Computed values

When the gas-phase dissociation GeCl3(OCH2CF3)⁺ → GeCl3⁺ + OCH2CF3 is calculated with ωB97M-V//ωB97X-D3(BJ) (remark: not checked against measurements), the E_diss at 0 K is 1.42 eV.

We ran ωB97M-V//ωB97X-D3(BJ) on the SbH₂ + SH⁺ product channel in the gas-phase dissociation of SbH₂(SH)⁺ (remark: not checked against measurements) and found that its E_diss at 0 K is 3.92 eV.

When the gas-phase dissociation BCl2(dmae)⁺ → BCl(dmae) + Cl⁺ (dmae: 2-dimethylaminoethoxo) is calculated with ωB97M-V//ωB97X-D3(BJ) (remark: not checked against measurements), the E_diss at 0 K is 9.02 eV.

When the gas-phase dissociation ZrMeF2⁺ → ZrMeF⁺ + F is calculated with ωB97M-V//ωB97X-D3(BJ) (remark: not checked against measurements), the E_diss at 0 K is 6.30 eV.

We ran ωB97M-V//ωB97X-D3(BJ) on the gas-phase dissociation TiCl3(NMe2)⁺ → TiCl3⁺ + NMe2 (remark: not checked against measurements) and found that its E_diss at 0 K is 3.33 eV.

We ran ωB97M-V//ωB97X-D3(BJ) on SiOFBr⁻(g) → SiOBr(g) + F⁻(g) (remark: not checked against measurements) and found that its E_diss at 0 K is 4.44 eV.

When Sn(NH₂)⁺ formation via neutral loss of NH₂ from Sn(NH₂)₂⁺ in the gas phase is calculated with ωB97M-V//ωB97X-D3(BJ) (remark: not checked against measurements), the E_diss at 0 K is 1.31 eV.

We ran ωB97M-V//ωB97X-D3(BJ) on the gas-phase dissociation Mg(OH)(OMe)⁺ → Mg(OMe) + OH⁺ (remark: not checked against measurements) and found that its E_diss at 0 K is 8.44 eV.

We ran ωB97M-V//ωB97X-D3(BJ) on the gas-phase dissociation SF6⁺ (in loosely held pieces) → SF5 + F⁺ (remark: not checked against measurements) and found that its E_diss at 0 K is 7.90 eV.

When cleavage of free OsOCl₃⁺ into OsOCl₂ and Cl with the charge retained on the Cl fragment is calculated with ωB97M-V//ωB97X-D3(BJ) (remark: not checked against measurements), the E_diss at 0 K is 6.03 eV.

We ran ωB97M-V//ωB97X-D3(BJ) on gas-phase elimination of the OH⁻ anion from AsH(OH)⁻ to leave AsH (remark: not checked against measurements) and found that its E_diss at 0 K is 2.50 eV.

We ran ωB97M-V//ωB97X-D3(BJ) on the gas-phase dissociation MoFCl3⁻ → MoFCl2⁻ + Cl (remark: not checked against measurements) and found that its E_diss at 0 K is 3.92 eV.